DFT results

crystal  space group  case  functional  result
Pd2Mg (001)  Pnma, no. 62  8.1 Å film  r²SCAN  DOS within ~0.2 eV of EF 0.468 states/eV per atom
Hf2ZrCo3  P4/mmm  (110) surface, 4.4 Å film  r²SCAN  DOS within ~0.2 eV of EF 0.759 states/eV per atom; spin polarization P close to the Fermi level -26.98 %; highest spin moment of any atom 0.909 μB
Pt3Sb2 (110)  Ibam, no. 72  16.7 Å film  r²SCAN  DOS within ~0.2 eV of EF 0.367 states/eV per atom
K2IrBr6  Fm-3m  (111) surface, 5.9 Å film  HISS+SOC  DOS within ~0.2 eV of EF 0.559 states/eV per atom